| formula | space group | case | theory | result |
|---|---|---|---|---|
| Mg3CdS4 | P-43m | - | hybrid DFT (HSE06) | net spin moment 0.00 μB/atom |
| Ti₃PdO (100) | I4/mcm | - | DFT (r2SCAN) | surface energy σ 2.02 J m⁻² |
| InTi₇O₁₆ | Immm | - | r2SCANh | volumetric mass density 4.58 g cm⁻³; decomposition energy ΔEd (compound minus competing phases) 89 meV atom⁻¹ |
| TiMo₄ | I4/m | face: (3 1 2) | DFT (r2SCAN) | mean specific surface energy of the Wulff polyhedron 2.97 J m⁻²; flatness of the minimum-surface-energy crystal shape 1.01; elongation of the equilibrium morphology 1; ECS sphericity 0.96; E_f of a 5 nm nanoparticle 0.243 eV per atom; area fraction of {312} facets in the Wulff shape 10 % |
| La₅Ir₂O₁₂ | C2/m | - | DFT (r2SCAN) | formation energy -2.81 eV per atom |
| LaCuTeS (111̄) | P2₁/c | - | DFT (r2SCAN) | ionisation energy 4.74 eV |
| Hf₆N | P3̄1m | - | DFT (r2SCAN) | bulk modulus K 133 GPa |
| Ag2HgSnSe4 | Pmn21 | (110) surface | DFT-PBEsol | surface energy σ 0.17 J m⁻² |